Within PBE+U, Mn2FeGaO5 in P63/mmc is found to have an enthalpy of formation of -1.92 eV/atom.